NaLiH4O2BrI (space group Pm) | DFT-r2SCAN (remark: doubtful: the cell and its end members may not have kept one structure) | E_mix (ref. Li2H4O2BrI and Na2H4O2BrI, both Pmm2): -1.021 meV atom⁻¹